Simulation summary

tetragonal Pb3InAg4Ba2 [P-4m2]
functional: r²SCAN+rVV10+SOC
volume: 27.4 Å³/atom

hexagonal La2O2S [P-3m1], -1% uniaxial strain along [1-100]
functional: r2SCAN
lattice constant a: 4.027 Å
lattice constant c: 6.975 Å
density: 5.755 g/cm³
mean distance to the nearest neighbour: 2.537 Å
shortest distance from La to its first shell of neighbours: 2.412 Å
longest distance from La to its first shell of neighbours: 2.423 Å
measured: unstrained La2O2S (hexagonal, P-3m1): a = 4.062, c = 6.943 Å, density = 5.81 g/cm³

monoclinic ZrO2 [P21/c], +1.5% shear strain between [010] and [100]
functional: HSE06
mean distance to the nearest neighbour: 2.083 Å
shortest distance from Zr to its first shell of neighbours: 2.037 Å
longest distance from Zr to its first shell of neighbours: 2.274 Å

Ta2Co3NiSi6 [R3m]
functional: vdW-DF-C09
density of states within about 0.4 eV of the Fermi level: 0.352 states/eV per atom

rhombohedral Ga5N4Sb [R3m], +0.5% biaxial strain in the (0001) plane
functional: r²SCAN+rVV10
strain normal to the (0001) plane: -0.164 %

orthorhombic P2S3 [Pnma]
functional: MGGAC
theoretical band gap: 1.39 eV

triclinic C9H8BrNO [P-1], at 4 GPa
functional: r²SCAN+D3(BJ)
lowest optical phonon at the zone centre (negative if imaginary): 70.97 cm⁻¹

cubic Ga3Pu [Pm-3m]
functional: PET-OMat-S (machine-learned potential)
shear modulus (Hill average): 39.89 GPa
Young's modulus (Hill average): 99.10 GPa
highest zone-centre vibration of the computed cell: 170.3 cm⁻¹
Poisson's ratio (Hill average): 0.242
longitudinal speed of sound in a polycrystal: 3.494 km/s
transverse speed of sound in a polycrystal: 2.039 km/s

monoclinic ZnBeSe2 [Cm]
functional: evGW@r²SCAN
theoretical band gap: 3.76 eV

tetragonal ZnHg2MgTe4 [P-4m2]
functional: HSE06
bulk modulus: 41 GPa

Nb2MoSe6 [C2/m]
functional: r²SCAN+D3(BJ)
remark: doubtful
density of states within about 0.2 eV of the Fermi level: 0.284 states/eV per atom

tetragonal AlHg2NaS4 [I-42m]
functional: r2SCAN
hole mass (harmonic mean over directions): 0.652 m_e

orthorhombic Ta2Se5 [Cmmm]
functional: SevenNet-l3i5 (machine-learned potential)
energy of formation: -0.43 eV/atom

Lu2Co3NiSi4 [Ibam], Ibam order with 50% unlike pairs
functional: BEEF-vdW
remark: doubtful: it includes the strain energy of another functional's geometry
energy relative to the C222 order: 1.538 meV/atom

hexagonal FeGe, +2.4% uniaxial strain along [11-20], other dimensions held
functional: AM05
density of states within about 0.2 eV of the Fermi level: 0.905 states/eV per atom
spin polarisation near the Fermi level: -57.75 %
largest spin moment on one atom: 1.451 μB
measured: unstrained FeGe (hexagonal, P6/mmm): ordered moment = 1.67 μB (for Fe, 4.2 K)

Cu2SnTe3 [Cm], Imm2 order
functional: EV93
density of states within about 0.4 eV of the Fermi level: 0.182 states/eV per atom